DFT results

* Se3 V2 [P2$_1$/m, monoclinic], (010) surface plane, 6.5 Å film: DFT-PBEsol WF 4.99 eV
* SrMg6La5 [C2/m], neutral Mg vacancy (next to 6 La, 6 Mg and 2 Sr), 24-atom cell, from the pure elements: DFT-PBEsol ΔE$_f$ 1.18 eV
* ordered In$_{0.125}$Ga$_{0.875}$P [I$\bar{4}$m2, tetragonal], arsenic on the phosphorus site (As$_\text{P}$) (next to 4 Ga), 1 in 16: DFT-HSE06 computed widest band gap in the vicinity of the Fermi level 2.127 eV, computed energy of the lowest unoccupied state relative to the highest occupied state 2.127 eV
* Cr [Im$\bar{3}$m, cubic], substitutional copper atom (Cu$_\text{Cr}$), 1 in 32: DFT-HSE06 substitutional energy 1.66 eV
* Ru6NiAl7 [R-3], Sn substituting for Al (next to 2 Ni and 6 Ru), 1 in 14: DFT-r2SCAN N(E) within ~0.4 eV of E$_F$ 0.612 states/eV per atom
* ordered Cd$_{0.4}$Zn$_{0.6}$S$_{0.2}$Se$_{0.8}$ [R3m, rhombohedral], neutral vacant cadmium site (Va$_\text{Cd}$) (next to 4 Se), 30-atom cell, from the pure elements: r²SCAN+D3(BJ) (remark: doubtful: it includes the strain energy of another functional's geometry) ΔE$_f$ 3.51 eV
* Al1 Ca4 Sn3 [I4/mcm, tetragonal], (101) surface plane, 5.3 Å film: DFT (LDA) (remark: doubtful: it includes the strain energy of another functional's geometry) γ$_{surf}$ 0.81 J/m^2
* Al1 Ti3 [Pmmn, orthorhombic], (100) surface plane, 9.2 Å film: DFT-PBEsol γ$_{surf}$ 2.06 J/m^2
* Pt1 Sc6 Sn2 [P31m, trigonal], antimony on the tin site (Sb$_\text{Sn}$), 1 in 12: DFT-PBEsol N(E) within ~0.4 eV of E$_F$ 1.244 states/eV per atom
* Cr1 S3 Th1 [Pnma, orthorhombic]: HISS (remark: not the ground state; doubtful) computed band-gap energy 0.82 eV
* S5 Te1 Zr3, sheet: DFT-PBEsol electron affinity 5.18 eV
* Cu2 La1 Zn4 [I4/mmm, tetragonal], calcium on the lanthanum site (Ca$_\text{La}$), 1 in 4: DFT-HSE06 N(E) within ~0.4 eV of E$_F$ 0.262 states/eV per atom